Calculated properties

1. baddeleyite-type HfO2, nearest-neighbor V_O–Ti_Hf pair, charge -2, spin 1, on the O site with 4 Hf at a mean 2.20 Å, about C1 symmetry, nucleus: Hf with 7 O at 2.07 to 2.26 Å, 3.39 Å from the atom with the most spin: HSE06 hybrid DFT Voronoi spin population of the atom 0.010 electrons, d-orbital spin population in the atom's PAW sphere 0.009 electrons
2. diamond cubic Si, nearest-neighbor C_i–B_Si pair, charge 0, spin 1/2, about C2v symmetry, nucleus: C with 1 B at 1.47 Å and 2 Si at 1.87 Å, part of the defect and with the most spin: r²SCAN on HSE06 geometries Voronoi spin population of the atom 0.548 electrons
3. beta-Si3N4 in P63/m, interstitial Ti, charge 0, spin 1, about Ci symmetry, nucleus: Si with 4 N at 1.74 to 1.76 Å, 2.71 Å from the atom with the most spin, mean of 2 alike: r²SCAN on HSE06 geometries (remark: this charge is never the stable one) Voronoi spin population of the atom -0.022 electrons
4. α-quartz SiO2, nearest-neighbor V_O–Mg_Si pair, charge +1, spin 1/2, about C1 symmetry, nucleus: Si with 4 O at 1.58 to 1.81 Å, part of the defect, 5.81 Å from the atom with the most spin: r²SCAN on HSE06 geometries (remark: HSE06, which gave the structure, may spread the hole too far) Voronoi spin population of the atom 0.000 electrons
5. 4H-SiC, Cl_C defect, 4H polytype, charge +2, spin 1/2, on the hexagonal site of C, about Cs symmetry, nucleus: Si with 3 C at 1.83 Å, 1 Cl at 2.50 Å and 3 Si at 2.62 to 2.63 Å, with the most spin: DD-PBE0 on HSE06 geometries Voronoi spin population of the atom 0.297 electrons
6. anatase TiO2 in I4_1/amd, #141, Fe_Ti defect, charge +1, spin 3/2, about D2d symmetry, nucleus: Fe with 6 O at 1.85 to 1.86 Å, part of the defect and with the most spin: r²SCAN on HSE06 geometries (remark: a lower, rearranged state exists) Voronoi spin population of the atom 2.542 electrons
7. monoclinic ZrO2 in P2_1/c, #14, F_O defect, charge 0, spin 1/2, on the O site with 3 Zr at a mean 2.09 Å, about C1 symmetry, nucleus: Zr with 7 O at 2.07 to 2.29 Å, 3.32 Å from the atom with the most spin: r²SCAN on HSE06 geometries Voronoi spin population of the atom 0.067 electrons
8. sinoite (Si2N2O), nearest-neighbor V_Si–V_O pair, charge 0, spin 1, about C1 symmetry, nucleus: Si with 1 O at 1.63 Å and 3 N at 1.69 to 1.74 Å, 1.69 Å from the atom with the most spin, the lower in isotropic coupling's size of 2 such: DD-PBE0 on HSE06 geometries (remark: the ground state is unsure) Voronoi spin population of the atom 0.009 electrons